tetragonal FePt$_2$Ni in P4/mmm, under uniaxial strain of -1.5% in the [001] direction / MACE-MPA-0 (machine-learned potential) (remark: without LO-TO splitting) / highest zone-center phonon frequency: 211 cm-1